compound  theory  remark  result
Ge₀.₇Si₀.₃O₂/4H-SiC  dielectric-dependent PBE0  a learned potential made the glass  computed insulator gap 7.448 eV
Ca(OH)₂(0001)/Fe(111)  r²SCAN+rVV10  an idealized interface; this method failed its lab check  inverse interface capacitance with relaxed ions -4.5 m²/F; added equivalent oxide thickness with relaxed ions -1.5 Å
Hf3Sc on amorphous Al2O3  r²SCAN  a learned potential made the glass; this method failed a lab check: effective work function on HfO₂  effective work function 3.688 eV
ML phosphorene supported on In(101)  r²SCAN+rVV10  -  unrelaxed work of separation 0.514 J/m²; spacing 3.109 Å; work function of the contact 3.959 eV; change of vacuum level on adding the sheet 0.475 eV
GaAs₀.₅P₀.₄₃₇₅Sb₀.₀₆₂₅/Ge on a (110) GaAs substrate  HSE06 + SOC  this method failed a lab check: barrier for electrons  electron barrier from the first layer into the second -0.135 eV
CuGaS₂(110) deposited on Y₂SiO₅(20-1)  r²SCAN+rVV10 with HSE06 band edges  -  valence offset (film less substrate) 2.98 eV; conduction offset (film less substrate) -1.40 eV
P63/mmc MoSe2(0001) on I4/mcm BaTe2(100)  r²SCAN+rVV10  -  work of separation 0.31 J/m²; shortest distance across 3.10 Å; interface dipole -0.05 eV
Nb₂AlC(0001)/SiO₂(001) [I-42d]  r²SCAN+rVV10  -  shortest distance across 1.98 Å; interface dipole -1.89 eV
Fm-3m Pb(110) on C2/m GaTe(20-1)  r²SCAN+rVV10  this method failed a lab check: work of separation  work of separation 0.28 J/m²
Ba₀.₅Sr₀.₅HfO₃/Ba₀.₅Pb₀.₅Zr₀.₅Sn₀.₅O₃ on a (001) Ba₀.₅Sr₀.₅HfO₃ substrate  a dielectric-dependent hybrid + SOC  this method failed a lab check: barrier for electrons  electron barrier from the first layer into the second -0.770 eV
Pa-3 CuS2(100) on I-42m Cu2ZnGeSe4(001)  r²SCAN+rVV10  this method failed a lab check: work of separation  work of separation 0.64 J/m²
Re/AlP(110)  r²SCAN  -  interface energy 1.46 J/m²
Si₀.₄₃₇₅Ge₀.₅₆₂₅/Si₀.₂₅Ge₀.₇₅ on a (001) Si₀.₂₅Ge₀.₇₅ substrate  HSE06 + SOC  -  electron barrier from the first layer into the second 0.194 eV; hole barrier from the first layer into the second -0.124 eV; computed first layer's gap 0.855 eV; computed second layer's gap 0.925 eV
largely disordered Pb₃Mg electrode on Al₂O₃, with 2 interfacial O atoms per nm²  r²SCAN  a learned potential made the glass  work function of the parted electrode 4.157 eV; unrelaxed work of separation 2.189 J/m²
Zn₀.₈La₀.₂O₁.₁/ML MoSe₂  dielectric-dependent PBE0  a learned potential made the glass; this method failed its lab check  computed insulator gap 3.637 eV
Zr₅Ge₃/AlN(0001)  r²SCAN with HSE06 band edges  this method failed its lab check  electron barrier 1.91 eV; hole barrier 3.70 eV
ZrMo₂(110)/Hf₅Si₃(10-10)  r²SCAN+rVV10  -  work of separation 5.56 J/m²; shortest distance across 2.45 Å; contact potential 0.12 eV
monolayer PbI2 on Pt(111)  r²SCAN+rVV10 with HSE06 band edges  this method failed a lab check: a barrier's change between two contacts, against spectra  hole barrier 2.051 eV
Re(0001)/NiGe(011)  r²SCAN+rVV10  -  work of separation 3.22 J/m²; work of adhesion (at most twice the metal's surface energy) 3.22 J/m²; contact angle 90 degrees; spacing 1.95 Å
Pm-3m K3AuO(110) on Fd-3m La2Hf2O7(110)  r²SCAN+rVV10 with HSE06 band edges  -  valence offset (film less substrate) 2.78 eV; conduction offset (film less substrate) -1.72 eV
Mo₃Tc electrode on HfO₂  r²SCAN with HSE06 band edges  a learned potential made the glass; doubtful  hole barrier 3.98 eV
Cmcm LaRh(010) on P-4m2 Si3Ge(112) [diamond structure (110)]  r²SCAN+rVV10  -  shortest distance across 2.29 Å; interface dipole -2.08 eV
GaAs₀.₁₂₅P₀.₈₇₅/AlP on a (001) GaP substrate  HSE06 + SOC  -  electron barrier from the first layer into the second -0.604 eV; hole barrier from the first layer into the second 0.713 eV; computed first layer's gap 2.095 eV; computed second layer's gap 2.204 eV
VPt/3C-SiC(110)  r²SCAN with HSE06 band edges  this method failed its lab check  electron barrier 0.69 eV; hole barrier 1.54 eV
Hf₀.₅Ti₀.₅O₁.₇₁N₀.₁₉/Ga₂AsSb  r²SCAN with hybrid band edges  a learned potential made the glass; this method failed its lab check  electron barrier 1.324 eV; hole barrier 2.575 eV
GaN/In0.0625Al0.9375N on AlN(0001)  HSE06 + SOC  -  electron barrier from the first layer into the second 0.957 eV; computed first layer's gap 3.325 eV; computed second layer's gap 4.974 eV
CuAlSe₂(110) deposited on AlGaAs₂(100) [zincblende (110)]  r²SCAN+rVV10 with HSE06 band edges  not checked against measurements  valence offset (film less substrate) -0.55 eV; conduction offset (film less substrate) 0.01 eV
Li/β-Ga₂O₃(-201)  r²SCAN  -  interface energy -6.61 J/m²
HfNi₂Si₂/α-Ga₂O₃(0001)  r²SCAN  -  interface energy -2.03 J/m²
LaOF(001)/δ-NbN(100)  r²SCAN+rVV10  an idealized interface; this method failed its lab check  inverse interface capacitance with frozen ions -1.3 m²/F; added equivalent oxide thickness with frozen ions -0.4 Å
Fd-3m MgCu2(110) on Pna21 BeSiN2(010)  r²SCAN+rVV10  this method failed a lab check: work of separation  work of separation 1.84 J/m²
ScNi2Ga on AlN(000-1)  r²SCAN with HSE06 band edges  this method failed its lab check  electron barrier 1.80 eV; hole barrier 3.81 eV